orthorhombic PdIn<sub>6</sub>Sn<sub>2</sub> (Amm2) by r²SCAN+rVV10 -> total magnetic moment per atom 0.00 μB/atom
tetragonal YPd<sub>2</sub>In<sub>4</sub> (P4/mmm) by DFT-r2SCAN -> total magnetic moment per atom 0.00 μB/atom